DFT results

CoNiSi2 [P21], (001) surface, 17.9 Å film; r2SCAN; workfunction: 4.8 eV
Co, (0001) slab, around 12 angstroms thick, outermost cobalt swapped out for iridium; PBE; workfunction: 5.4 eV
CoSi₂, (111) slab, thickness: approx. 9 Å; PBEsol; workfunction: 5.2 eV
(112̄0) rhombohedral AuAgAl surface [R3m], slab thickness = 7.4 Å; PBE; workfunction: 4.4 eV